Computed values

- gas-phase dissociation Rh(EtCp) → Rh + EtCp: r²SCAN-D4//ωB97X-D3(BJ) (remark: not checked against measurements; a ground state's spin is unsure; an atom's spin-orbit lowering may be too small) bond dissociation energy at 0 K 3.05 eV
- the gas-phase dissociation HfCl2(OMe)2 → HfCl(OMe)2 + Cl: PBE0-D3(BJ)//ωB97X-D3(BJ) (remark: not checked against measurements) bond dissociation energy at 0 K 5.27 eV